DFT results

## Zr on Mo's site beside a vacancy of Se in free-standing monolayer 2H-MoSe2
rev-vdW-DF2 results
remark: not checked against measurements
binding energy (neutral pair from neutral constituents, > 0 is attractive): 0.25 eV